Calculated properties

Crystal	System	Method	Remark	Stable charge state across the Si<sub>0.75</sub>Ge<sub>0.25</sub> band gap [e]
B on Si's site with added H near the interface of SiO2 on Si0.75Ge0.25(001) strained to Si	3.5 Å into the Si0.75Ge0.25 from interface 1	r²SCAN	one site in one model; shallow levels aren't counted	0.00